DFT results

MgTe₂O₅(021) surface (space group Pbcn) by r²SCAN → surface energy 0.50 J/m2
Zn3Al2Sb2Te3 (space group C2) by r²SCAN+rVV10 → bulk modulus 52 GPa
Ba₂₁P₄S₁₄ (space group C2/m), nonmagnetic calculation by r²SCAN+rVV10 → density 3.99 g/cm³, cohesive energy 4.72 eV/atom, states at Fermi level 0.093 per eV per atom
TaLu₃O₇ (space group P1̄) by r²SCAN → shear modulus 83 GPa, Young's modulus 216 GPa
SnBaAs₂(100) surface (space group I4/mcm) by r²SCAN → surface energy 0.52 J/m2
orthorhombic MgGeN2 (space group Pna21), (110) surface by r²SCAN (remark: may be polar) → surface energy 2.10 J/m2
AlRe₅WV₃ (space group I4/mmm) by LDA → formation energy -0.26 eV/atom
La₂BaSe₄ (space group I4̄2d) by r²SCAN+rVV10 → density 6.13 g/cm³, energy above competing phases -11 meV/atom, cohesive energy 5.45 eV/atom
MoTi₄B₂HTe (space group P4/mbm) by r²SCAN → bulk modulus 164 GPa
rocksaline WMgN₂(101̄1) surface by r²SCAN → surface energy 3.07 J/m2
Os2Ga5Si (space group Cmm2) by r²SCAN → net magnetic moment 0.00 μB/atom
Pb₂₆CsSe₂₆Br (space group Fm3̄m) by HSEsol → density 8.15 g/cm³, energy above competing phases 25 meV/atom
TiHgO₃ (space group C2/m) by r²SCAN → bulk modulus 134 GPa
Sc₅Sr₂O₉(111) surface (space group C2/m) by r²SCAN → surface energy 1.22 J/m2
Zr₉Hf₅YO₂₉Cl (space group P1) by SCAN → formation energy -3.66 eV/atom
TaGaAs (space group I4/mmm) by r²SCAN → density 10.72 g/cm³, energy above competing phases 120 meV/atom, cohesive energy 4.91 eV/atom, states at Fermi level 0.32 per eV per atom